First-principles data

1. Au(HSO4)(H2O)3²⁺ (aq), square planar, singlet, ligand bound by 1 sulfuryl O, protonated at sulfuryl O; ligand, in any protonation state: sulfate: B3LYP-D4/C-PCM with 12 explicit outer waters mean bond length from Au to the ligand's sulfuryl O 2.014 Å, mean bond length from Au to water 2.005 Å, number of hydrogen bonds donated to the outer waters 6, number of hydrogen bonds accepted from the outer waters 1